First-principles data

Compound, Space group, Case, Theory, Remark, Result
Si3N4 on the polar planes of Al0.25Ga0.75N, -, N atom (bonded to 1 H at 1.01 Å and 3 Ga at 1.95 to 1.96 Å; bonded to the added H; 4.0 Å into the Al0.25Ga0.75N from the interface at the metal face (0001) of Al0.25Ga0.75N) at interstitial H (charge +1; 3.9 Å into the Al0.25Ga0.75N from the interface at the metal face (0001) of Al0.25Ga0.75N) in a stack, HSE06 ΔSCF, atoms' shifts narrowly missed their lab check; one small model of the interface, N 1s core-level shift (CLS) referenced to the same atom in the defect-free cell 1.31 eV
cubic Y2O3, Ia-3, "Al on Y's site next to N on O's site, charge +3, on the Y site with 6 O at 2.25 to 2.33 Å, atom: N with 2 O at 1.48 to 1.51 Å, 1 Al at 1.91 Å and 2 Y at 2.65 to 2.88 Å, part of the defect", PBEsol ΔSCF on r2SCAN geometries, such values missed their lab check, N 1s core-level binding energy shift relative to substitutional N on the O site in charge state -1 7.16 eV
Si3N4 on the polar planes of GaN, -, N atom (bonded to 3 Si at 1.70 to 1.78 Å; 1.8 Å from the defect's centre; 3.7 Å into the amorphous Si3N4 from the interface at the N face (000-1) of GaN) at a Si dangling bond (backed by three N) (charge 0; spin moment 1 μB; 5.1 Å into the amorphous Si3N4 from the interface at the N face (000-1) of GaN) in a stack, r2SCAN ΔSCF on HSE06 geometries, atoms' shifts narrowly missed their lab check; one small model of the interface; the mean of any spin-split line; includes this model's interface dipole, shift in the nitrogen 1s core-electron binding energy from its mean inside the pristine GaN -0.03 eV
amorphous HfO2 between TiN(001) electrodes, -, N atom (bonded to 6 Ti at 1.97 to 2.46 Å; 2.1 Å from the defect's centre; 4.0 Å into the electrode from the electrode's other outer plane) at interstitial O (3.2 Å into the electrode from the electrode's outer plane) in a stack, LAK ΔSCF on r2SCAN geometries, "atoms' shifts narrowly missed their lab check; one small model of the interface; the stack has a lower, rebuilt form", N 1s core-level shift (CLS) referenced to the same atom in the defect-free cell -0.83 eV
SiO2 on the polar planes of Al0.25Ga0.75N, -, N atom (bonded to 1 Al at 1.79 Å and 3 Ga at 1.88 to 2.24 Å; 2.2 Å from the defect's centre; 1.5 Å into the Al0.25Ga0.75N from the interface at the metal face (0001) of Al0.25Ga0.75N) at a Ga dangling bond (backed by three N) (charge -1; 0.2 Å into the Al0.25Ga0.75N from the interface at the metal face (0001) of Al0.25Ga0.75N) in a stack, HSE06 ΔSCF, atoms' shifts narrowly missed their lab check; one small model of the interface, N 1s core-level shift (CLS) referenced to the same atom in the defect-free cell -1.30 eV
wurtzite AlN, P6_3mc, "Ge-Si pair (Ge(Al)–Si(Al)), charge -2, atom: N with 1 Si at 1.65 Å and 2 Al at 1.82 to 1.83 Å, 1.7 Å from the defect", PBEsol ΔSCF on r2SCAN geometries, such values missed their lab check, ΔBE(N 1s) vs. defect-free bulk -1.85 eV
clean (111) surface of platinum, -, "N atom (in H3N2; bonded to H and N, and to 2 Pt of the surface) of the adsorbed product of the step N2H4 → NHNH2* + H* (N2H4 dissociates at a bond to H), θ = 0.94 nm⁻²", RPBE ΔSCF on r2SCAN+rVV10 geometries, not checked against measurements; the program warned about the relaxation's electronic state; the product may have lower forms, "N 1s CLS (reference: N bonded to 2 H and N in N2H4 gas, adsorbate-free surface WF added) -0.84 eV"
"α-Al2O3(0001) after hydroxylation, with 5.1 OH/nm² in terminal and 5.1 OH/nm² in bridging positions", -, "N atom (in C4H13N2Si; bonded to 2 C and Si) of the adsorbed product of the step O-H* + SiH(NMe2)3 → O-SiH(NMe2)2* + HNMe2, θ = 0.73 nm⁻²", PBEsol ΔSCF on r2SCAN+rVV10 geometries, not checked against measurements; the product may have lower forms, N 1s core-level shift (CLS) referenced to N with 2 C and one Si as bonded neighbors in the free tris(dimethylamino)silane (3DMAS) molecule 0.08 eV
bare Ni(111), -, "N atom (in C2H6N; bonded to 2 C, and to 2 Ni of the surface) of the adsorbed product of the step Ti(NMe2)4 → Ti(NMe2)3* + NMe2*, coverage 1.20 per nm²", PBEsol ΔSCF on r2SCAN+rVV10 geometries, not checked against measurements; the product may have lower forms, N 1s binding energy shift with respect to N bound to 2 C and one Ti in gas-phase TDMAT (work function of the adsorbate-free surface added) 0.66 eV
α-cristobalite SiO2(101) with 4.9 F per nm², -, "N atom (bonded to 2 C and Hf; one of 3 alike) of intact adsorbed Hf(NEtMe)4, coverage 0.61 per nm²", r2SCAN ΔSCF on r2SCAN+rVV10 geometries, not checked against measurements, N 1s core-electron binding energy (CEBE) relative to that of N with 2 C and one Hf as bonded neighbors in the free TEMAH molecule 0.61 eV; initial-state contribution to the N 1s core-level shift relative to N bonded to 2 C and Hf in gas-phase Hf(NEtMe)4 1.15 eV; final-state term ΔE_final of the N 1s binding-energy shift from N with 2 C and one Hf as nearest neighbours in Hf(NEtMe)4 vapour -0.54 eV
hydroxyl-terminated beta-Ga2O3 (010) surface carrying 5.8 OH/nm² at terminal sites and 5.8 OH/nm² at bridging sites, -, "N atom (in C4H13N2OSn; bonded to 2 C and Sn) of the adsorbed product of the step O-Sn(NMe2)3* + H2O → O-Sn(NMe2)2(OH)* + HNMe2 (earlier: Sn(NMe2)4 binds at O-H and loses NMe2 as HNMe2), θ = 0.73 nm⁻²", PBEsol ΔSCF on r2SCAN+rVV10 geometries, not checked against measurements; the product may have lower forms, ΔBE(N 1s) relative to N bound to 2 C and Sn in TDMASn vapor -0.32 eV
bare Ru(0001), -, "N atom (bonded to 2 C and Hf, and to Ru of the surface; one of 3 alike) of intact adsorbed HfCp(NMe2)3, coverage 0.99 per nm²", RPBE ΔSCF on r2SCAN+rVV10 geometries, not checked against measurements, "core-level N 1s binding-energy shift (relative to N bonded to 2 C and Hf in gaseous HfCp(NMe2)3, a mean over 3 such atoms, after adding the adsorbate-free surface's work function) 1.00 eV"